DFT results

At the rev-vdW-DF2 level, an ordered monolayer of the thiol C12H26S (R-SH → RS* + ½ H2, R = dodecyl) on bare Cu(111) (3.64 molecules per nm², 1 per cell) (remark: not checked against measurements) shows a work function of the bare surface of 5.07 eV.